{"formula": "tetragonal In2GeS", "sg": "I-42d", "xc": "r²SCAN with spin-orbit coupling", "overall share of the valence edge's spins on one axis in r2SCAN [%]": 50, "spin splitting at the conduction edge in r2SCAN [meV]": 0.000, "linear coefficient of the conduction edge's spin splitting in r2SCAN [eV Å]": 0.32, "share of Rashba's pattern in the conduction edge's spins in r2SCAN [%]": 0.00, "share of the conduction edge's spins on one axis in r2SCAN [%]": 50, "overall share of the conduction edge's spins on one axis in r2SCAN [%]": 50}